Simulation summary

Within r²SCAN, W-on-In substitutional defect near the amorphous HfO₂/amorphous In₃GaZn₂O₈ heterointerface (0.7 Å from interface 2 in a-In₃GaZn₂O₈, coordinated by 6 O) (remark: one site in one model; one charge is only metastable; includes a wider rearrangement of the stack; not converged with the cell's size) is found to have a +3/+2 trap level above the valence band edge of amorphous In₃GaZn₂O₈ of 2.94 eV and a +3/+1 trap level above the valence band edge of amorphous In₃GaZn₂O₈ of 2.18 eV.
N on O's site near the interface of amorphous Al2O3 on amorphous In3GaZn2O8 (6.9 Å into the amorphous In3GaZn2O8 from interface 1) was studied in HISS (remark: one site in one model; a metastable level in HSE06; the same calculation in HSE06 missed its lab check), where its 0/-1 trap level above the valence band edge of amorphous In₃GaZn₂O₈ equals 1.60 eV.